Q: What does DD-r2SCANH with spin-orbit coupling give for Na₂ZnSiO₄ (space group Pc, No. 7)?
A: The calculated E_g is 7.36 eV.